| compound | symmetry | system | functional | remark | result |
|---|---|---|---|---|---|
| Al5InP4Sb2 | P1 | tellurium dopant on a phosphorus site (site 2 of 4), 1 in 12 | r2SCAN | - | cell length a 4.087 Å; lattice parameter b 8.219 Å; c 9.183 Å; mean dopant–neighbour distance over the 4 closest atoms 2.765 Å; ΔV_atom/V_atom 1.754 % |
| AlPd4YMg2 | R-3m | lanthanum dopant on an yttrium site, 1 in 4 | r2SCAN | - | cell length a 4.536 Å; c 23.22 Å; mean dopant–neighbour distance over the 14 closest atoms 3.165 Å; ΔV_atom/V_atom 1.929 % |
| ordered MgW0.5Mo0.5O3 | R3 | - | r2SCAN | - | cell length a 5.179 Å; c 14.08 Å |
| Co6FeP4 | P-6m2 | nickel dopant on a cobalt site (4-fold site), 1 in 18 | r2SCAN | not the ground state | cell length a 6.492 Å; c 3.273 Å; mean dopant–neighbour distance over the 4 closest atoms 2.219 Å; ΔV_atom/V_atom 0.001 % |